Formula & Space group & Functional & Energy relative to the Imm2 order with 36% unlike pairs [meV/atom] \\
\hline
W2SeTe3 & C2/m & rev-vdW-DF2 & -1.480 \\